Zr$_3$Ta$_5$C$_8$ (zirconium tantalum carbide) (space group C2/m), $\mathrm{Vac_{C}}^{0}$ center (site 1 of 4), supercell size: 48 atoms
functional: r²SCAN+SOC
DOS near E$_F$ (about ±0.4 eV): 0.250 states/eV per atom

Ba2F5 (space group Ibam)
functional: r²SCAN+SOC
DOS near E$_F$ (about ±0.4 eV): 0.975 states/eV per atom

Mg3IrGa3Ge2 (space group P31m), Al substituting for Ge, 1 in 6
functional: PBEsol
DOS near E$_F$ (about ±0.4 eV): 0.317 states/eV per atom

YRhPt (space group Imma), neutral Rh vacancy, 36-atom cell
functional: r2SCAN
DOS near E$_F$ (about ±0.4 eV): 0.700 states/eV per atom

Ta3RuSe8 (space group Cm), I substituting for Se (site 2 of 4), 1 in 16
functional: optB88-vdW
remark: doubtful: a reported test of magnetic order or of stability may not show what is said of it
DOS near E$_F$ (about ±0.4 eV): 0.335 states/eV per atom

VPt12Au3 (space group P4/mmm), neutral Pt vacancy (site 2 of 5), 32-atom cell
functional: vdW-DF3-opt1
DOS near E$_F$ (about ±0.4 eV): 1.139 states/eV per atom

B2 RuAl (space group Pm$\bar{3}$m), $\mathrm{Mg_{Ru}}$ center, sublattice concentration 1/32
functional: r2SCAN
DOS near E$_F$ (about ±0.4 eV): 0.697 states/eV per atom

intermetallic Pt$_7$Cu (space group Fm$\bar{3}$m), $\mathrm{Sn_{Pt}}$ center (next to 2 Cu and 10 Pt), sublattice concentration 1/28
functional: r²SCAN+SOC
DOS near E$_F$ (about ±0.4 eV): 0.967 states/eV per atom

NiAs-type AlAs (space group P63/mmc)
functional: LDA
DOS near E$_F$ (about ±0.4 eV): 0.239 states/eV per atom

Ba$_2$TiTaO$_6$ (barium titanium tantalum oxide) (space group Fm$\bar{3}$m)
functional: HSE06
remark: doubtful
DOS near E$_F$ (about ±0.4 eV): 0.183 states/eV per atom

InGa4As3Sb2 (space group R3m), Pb substituting for Ga (next to 3 As and 1 Sb), 1 in 12
functional: PBEsol
remark: doubtful: it relaxed to a cell whose proportions differ from the given one's by over 8%
DOS near E$_F$ (about ±0.4 eV): 0.106 states/eV per atom

intermetallic Sc$_2$Pd$_2$Pb (space group P4/mbm)
functional: r2SCAN
DOS near E$_F$ (about ±0.4 eV): 0.482 states/eV per atom

intermetallic CuCo$_2$Sn$_2$ (space group Pmma)
functional: r2SCAN
DOS near E$_F$ (about ±0.4 eV): 0.532 states/eV per atom
spin polarization P close to the Fermi level: -16.42 %
largest on-site spin moment: 1.039 μ_B

intermetallic LiW$_{15}$ (space group R$\bar{3}$m), dopants far apart
functional: PBEsol
DOS near E$_F$ (about ±0.4 eV): 0.475 states/eV per atom

PdTe$_2$ (palladium telluride) (space group P$\bar{3}$m1), $\mathrm{N_{Te}}$ center, sublattice concentration 1/18
functional: r2SCAN
DOS near E$_F$ (about ±0.4 eV): 0.466 states/eV per atom

NiTe (nickel telluride) (space group R3m)
functional: PBEsol
DOS near E$_F$ (about ±0.4 eV): 0.542 states/eV per atom